At the TASK level, O4 Pb1 Zr1(110) surface (I4₁md) (7.4-Å-thick slab) shows an EA of 5.60 eV.

At the rMS-RPBEl level, Cr1 Na1 Se2(112̄0) surface (R3m) (7.4-Å-thick slab) shows a net magnetization of 0.75 μB per atom.

At the HISS+SOC level, the (110) surface of La3Zn2Al (P4/mmm) (5.2 Å film) (remark: doubtful: it includes the strain energy of another functional's geometry) shows an E_surf of 0.87 J/m^2.

According to DFT-r2SCAN, a neutral vacancy on the Fe sublattice (V_Fe) in Al2 Fe1 (Fd3̄m) (24-atom host supercell, Al-rich regime) has an E_form of -0.32 eV.